Simulation summary

According to rev-vdW-DF2, the surface reaction CH3CH2I* → C2H5* + I* on the (111) face of rhodium at an initial methylcyclopentadienyl (MeCp) coverage of 1.9 nm⁻² (lateral cell area: 1.57 nm²) (remark: this method missed its lab check on clean surfaces' barriers) has an activation barrier from the adsorbed reactant of 0.36 eV and a reverse activation barrier from the separately adsorbed products of 1.65 eV.
At the r2SCAN+rVV10//rev-vdW-DF2 level, the reaction SiH3SiH2SiH2* → SiH2SiH2* + SiH3* on Ni/Si-terminated NiSi(010) (axes b < a < c) (remark: the same calculation in rev-vdW-DF2 missed its lab check; an adsorbate has partly split) shows an activation barrier from the adsorbed reactant of 0.52 eV.